Calculated properties

Al2Cu3Co3 in Fmmm, No. 69 by MACE-MPA-0 (machine-learned potential) → bulk modulus B 152 GPa
Ni3Co3FeMn in P4mm, No. 99 by MACE-MPA-0 (machine-learned potential) → bulk modulus B 173 GPa
Ni2Pt3Co2Fe in P4mm, No. 99 by MACE-MPA-0 (machine-learned potential) → bulk modulus B 213 GPa
Cu2Ni2Ru in I4/mmm, No. 139 by PET-OMat-S (machine-learned potential) → bulk modulus B 188 GPa